First-principles data

According to DFT (r2SCAN), Rb2BaCdF6 [P21/c] has an EFG V_zz (Rb) of -2.83 ×10²¹ V/m², a (V_xx − V_yy)/V_zz at the Rb site of 0.45, an absolute value of the nuclear quadrupole coupling constant of rubidium of 9.14 MHz, a highest-frequency Rb NQR line of 4.72 MHz, an EFG V_zz (Ba) of 2.93 ×10²¹ V/m² and a (V_xx − V_yy)/V_zz at the Ba site of 0.30.
At the r²SCAN+rVV10 level, C16H32O4 [P-1, No. 2] shows a B/G ratio of 2.02, a longitudinal sound velocity of 3.99 km s⁻¹, a sound velocity v_T (shear mode) of 2.18 km s⁻¹, a mean sound velocity v_m of 2.43 km s⁻¹, a Debye temperature (Θ_D) of 365 K and a minimum lattice contribution to the thermal conductivity of 1.2 W m⁻¹ K⁻¹.
At the r²SCAN+U level, LiPbPuCl6 [P-31c, No. 163] shows a magnetic moment per atom of 0.56 Bohr magnetons per atom.
According to DFT (r2SCAN), SrSmCuS3 [Pnma, No. 62] has a B/G ratio of 1.70, a longitudinal sound velocity of 4.60 km s⁻¹, a sound velocity v_T (shear mode) of 2.64 km s⁻¹, a mean sound velocity v_m of 2.93 km s⁻¹, a Debye temperature (Θ_D) of 309 K and a minimum lattice contribution to the thermal conductivity of 0.69 W m⁻¹ K⁻¹.
At the DFT (r2SCAN) level, SrAl2P2 [P6_3/mmc, No. 194] shows a cell volume per atom of 22.8 Å³/atom.
According to r²SCAN shifted to the HSE06 gap, HoErCF2 [P3m1, No. 156] has a long-wavelength refractive index of 2.46, a high-frequency dielectric constant of 6.07, a n at 589 nm of 3.03, a birefringence Δn at long wavelengths of 0.251, a birefringence at 589 nm of 0.781 and an E_onset (direct absorption, α = 1/μm) of 2.16 eV.
According to DFT (r2SCAN), Ca6ScS8 [Fm-3m, No. 225] has a real dielectric function ε_1(633 nm) of 3.7 and an imaginary part of the dielectric function at 633 nm of 0.04.
According to DFT (r2SCAN), BaAgMgF6 [C2/m, No. 12] has a minimum magnesium–fluorine bond distance d_min of 1.94 Å, a minimum silver–fluorine bond distance d_min of 2.10 Å and a minimum barium–fluorine bond distance d_min of 2.55 Å.
According to DFT (r2SCAN), Sr3YZn4 [P4/mmm, No. 123] has a DOS at E_F of 0.64 per eV per atom.
According to DFT (r2SCAN), AgZnAl2 [P2/m, No. 10] has a mean Bader basin volume V_Bader of Ag of 21.0 Å³, a mean Bader basin volume V_Bader of Zn of 17.1 Å³ and a mean Bader basin volume V_Bader of Al of 12.9 Å³.
At the r²SCAN+rVV10 level, Cs3SnS3 [C2/c, No. 15] shows a cell volume per atom of 35.5 Å³/atom.
According to r²SCAN+rVV10, 119Sn Mössbauer spectroscopy of Li2Sn(OH)6·2H2O [P2_1/c, No. 14] has an isomeric shift of Sn referred to CaSnO3 or SnO2 of 0.06 mm/s, a Mössbauer quadrupole splitting of tin of 0.30 mm/s, an EFG V_zz (Sn) of -3.17 ×10²¹ V/m² and a (V_xx − V_yy)/V_zz at the Sn site of 0.94.
According to DFT (r2SCAN), TbYO2(O2) [Cm, No. 8] has an effective electron mass m*_e (∥ [10−1]) of 0.61 m0, a m_e*[010] of 1.8 m0 and an electron effective mass m_e* at 2° to [101] of 11 m0.
At the DFT (r2SCAN) level, CaY2In3 [P4/mmm, No. 123] shows a bare Drude plasma energy of 3.93 eV, a lowest plasmon excitation energy of 12.16 eV, a localised surface plasmon Q factor (−ε_1/ε_2) for 633 nm light of 0.02, a solar absorptance of an opaque sample of 40 %, a fraction of daylight transmitted by a 10-nm-thick film of 17 % and a hyperbolic spectral bandwidth Δ(ħω) of 0.00 eV.
According to DFT (r2SCAN), Zr6FeAl2 [P-62m, No. 189] has a rigidity modulus of 51.8 GPa, a Young modulus of 133 GPa, a Poisson's ratio ν of 0.28, a volumetric mass density of 5.98 g/cm³, a bulk modulus B of 101 GPa and an elastic anisotropy (universal index) of 0.01.
At the r²SCAN+U level, RbKUBr6 [P-31c, No. 163] shows an EFG V_zz (Rb) of 0.93 ×10²¹ V/m², a (V_xx − V_yy)/V_zz at the Rb site of 0.00, an absolute value of the nuclear quadrupole coupling constant of rubidium of 2.99 MHz, a highest-frequency Rb NQR line of 1.50 MHz, an EFG V_zz (K) of 0.66 ×10²¹ V/m² and a (V_xx − V_yy)/V_zz at the K site of 0.00.
According to r²SCAN shifted to the HSE06 gap + spin-orbit coupling, CsKCaI4 [I4mm, No. 107] has a refractive index at 589 nm (E ⊥ c) of 1.81 and an index of refraction along c at a wavelength of 589 nm of 1.82.
According to DFT (r2SCAN), Ce3Pt4 [R-3, No. 148] has a magnetic moment per atom of 0.41 Bohr magnetons per atom.
According to r²SCAN+U+rVV10, KSr2TiCl8 [P2/m] has a m_h* (9° from a) of 3.7 m0 and a hole mass 9° off the ab-plane normal of 5.3 m0.
At the DFT (r2SCAN) level, Y2Al3 [Cmce, No. 64] shows a mean atoms-in-molecules (AIM) charge on Y of 1.47 e and a mean atoms-in-molecules (AIM) charge on Al of -0.98 e.
At the DFT (r2SCAN) level, Co4Ga3Ge [P4/mmm, No. 123] shows a magnetization of 0.20 T and a spin polarisation P(E_F) of 10 %.
According to hybrid DFT (HSE06), Sr3Hf2TiO9 [P-3m1] has a calculated min. direct gap of 4.54 eV, a calculated band gap with SOC of 4.31 eV and a calculated min. direct gap (incl. SOC) of 4.53 eV.
At the DFT (r2SCAN) level, La2CuAlSe5 [Cmc21] shows an elastic constant C44 of 25.3 GPa, an elastic constant C55 of 41.2 GPa and an elastic constant C66 of 41.6 GPa.
According to DFT (r2SCAN), Cu4S2Cl5 [P-1, No. 2] has a S–S nearest-neighbor distance of 2.04 Å and a minimum copper–chlorine bond distance d_min of 2.22 Å.